Compound, Case, Functional, Remark, Energy of the molecule beside the bond before it reacts (relative to the free gas and the empty glass) [eV]
non-crystalline SiCN hydrogenated to 39 at.% H (cell formula Si₃₆N₂₂C₂₈H₅₄), "reaction Si-CH3 + H2O → Si-OH + CH4 of one molecule with one Si-CH3 bond, at one 1.86 Å bond picked for a low transition state, with the attacked Si bonded to 3 N and 1 C, and the leaving C to 3 H and 1 Si at angles of 109°, 112° and 113° to the bond", r2SCAN+rVV10, not checked against measurements; the glass is a bond-switching model, -0.38